Q: What does r2SCAN give for Al<sub>2</sub>Ni<sub>4</sub>Zr (No. 11)?
A: The average Zr Bader charge is 1.63 e, the average Ni Bader charge is -1.27 e and the average Al Bader charge is 1.73 e.

Q: What does r2SCAN+rVV10 give for BiCaCl<sub>6</sub>Tl (No. 163)?
A: The average Tl Bader charge is 0.79 e, the average Ca Bader charge is 1.60 e, the average Bi Bader charge is 1.76 e and the average Cl Bader charge is -0.69 e.

Q: What does r2SCAN give for Sr2Pd6P (C2/m)?
A: The average Sr Bader charge is 1.35 e, the average Pd Bader charge is -0.42 e and the average P Bader charge is -0.15 e.

Q: What does r2SCAN+rVV10 give for Br<sub>8</sub>CsHgIn<sub>2</sub> (No. 148)?
A: The average Cs Bader charge is 0.87 e, the average Hg Bader charge is 0.47 e, the average In Bader charge is 1.44 e and the average Br Bader charge is -0.53 e.

Q: What does r2SCAN give for Ga<sub>3</sub>RhTi (No. 221)?
A: The average Ti Bader charge is 1.27 e, the average Rh Bader charge is -1.12 e and the average Ga Bader charge is -0.05 e.

Task: estimate the r2SCAN+rVV10 result for C<sub>9</sub>H<sub>10</sub>Cl<sub>2</sub>CuN<sub>2</sub> (No. 2).
Answer: average N Bader charge -1.31 e, average H Bader charge 0.10 e, average Cu Bader charge 1.02 e, average C Bader charge 0.21 e and average Cl Bader charge -0.64 e

Q: What does r2SCAN+rVV10 give for Zr2PI2 (P-3m1)?
A: The average Zr Bader charge is 1.62 e, the average P Bader charge is -1.98 e and the average I Bader charge is -0.63 e.

Q: What does r2SCAN give for Cu<sub>4</sub>Rb<sub>2</sub>S<sub>9</sub>Y<sub>4</sub> (No. 12)?
A: The average Rb Bader charge is 0.81 e, the average Y Bader charge is 2.00 e, the average Cu Bader charge is 0.45 e and the average S Bader charge is -1.27 e.

Task: estimate the r2SCAN result for ScAu5Zn6 (Immm).
Answer: average Sc Bader charge 1.57 e, average Au Bader charge -0.81 e and average Zn Bader charge 0.41 e

Task: estimate the r2SCAN result for Ba<sub>2</sub>C<sub>2</sub>Rh (No. 164).
Answer: average Ba Bader charge 1.19 e, average Rh Bader charge -0.74 e and average C Bader charge -0.82 e

Task: estimate the r2SCAN+U result for KPuVO5 (C2/c).
Answer: average K Bader charge 0.87 e, average Pu Bader charge 2.51 e, average V Bader charge 2.29 e and average O Bader charge -1.13 e

Task: estimate the r2SCAN result for Mn<sub>4</sub>SbSe<sub>8</sub> (No. 166).
Answer: average Mn Bader charge 1.18 e, average Sb Bader charge 1.11 e and average Se Bader charge -0.73 e

Q: What does r2SCAN+rVV10 give for BaSe<sub>4</sub>SnSr (No. 40)?
A: The average Ba Bader charge is 1.46 e, the average Sr Bader charge is 1.55 e, the average Sn Bader charge is 1.25 e and the average Se Bader charge is -1.06 e.

Q: What does r2SCAN give for Ag<sub>2</sub>S<sub>4</sub>TeTl<sub>2</sub> (No. 12)?
A: The average Tl Bader charge is 0.61 e, the average Ag Bader charge is 0.35 e, the average Te Bader charge is 1.20 e and the average S Bader charge is -0.78 e.

Q: What does r2SCAN give for Ag<sub>2</sub>O<sub>6</sub>SbTa (No. 225)?
A: The average Ag Bader charge is 0.72 e, the average Ta Bader charge is 3.08 e, the average Sb Bader charge is 3.20 e and the average O Bader charge is -1.29 e.

Q: What does r2SCAN give for AmB<sub>2</sub>H<sub>8</sub> (No. 43)?
A: The average Am Bader charge is 1.57 e, the average B Bader charge is 1.78 e and the average H Bader charge is -0.64 e.

Task: estimate the r2SCAN result for PtRh<sub>4</sub>V (No. 65).
Answer: average V Bader charge 1.35 e, average Rh Bader charge -0.17 e and average Pt Bader charge -0.66 e

Q: What does r2SCAN+rVV10 give for BaScSe<sub>2</sub> (No. 166)?
A: The average Ba Bader charge is 1.23 e, the average Sc Bader charge is 1.69 e and the average Se Bader charge is -1.46 e.

Q: What does r2SCAN give for Sc3PdSn3 (C2/m)?
A: The average Sc Bader charge is 1.49 e, the average Pd Bader charge is -1.22 e and the average Sn Bader charge is -1.08 e.

Q: What does r2SCAN give for Cl<sub>4</sub>Hg<sub>3</sub>O (No. 198)?
A: The average Hg Bader charge is 0.98 e, the average O Bader charge is -0.94 e and the average Cl Bader charge is -0.50 e.

Task: estimate the r2SCAN result for AlCo<sub>2</sub>GaHf<sub>2</sub>Ir<sub>2</sub> (No. 115).
Answer: average Hf Bader charge 1.67 e, average Co Bader charge -0.41 e, average Ir Bader charge -2.33 e, average Ga Bader charge 0.32 e and average Al Bader charge 1.82 e

Task: estimate the r2SCAN result for CaBaSiO₄ (P2₁/m).
Answer: average Ba Bader charge 1.63 e, average Ca Bader charge 1.60 e, average Si Bader charge 3.28 e and average O Bader charge -1.63 e

Q: What does r2SCAN give for Cu<sub>4</sub>Pd (No. 84)?
A: The average Pd Bader charge is -0.38 e and the average Cu Bader charge is 0.09 e.

Q: What does r2SCAN+U+rVV10 give for Br<sub>6</sub>CrNa<sub>2</sub>Tl (No. 146)?
A: The average Na Bader charge is 0.87 e, the average Tl Bader charge is 0.69 e, the average Cr Bader charge is 1.51 e and the average Br Bader charge is -0.66 e.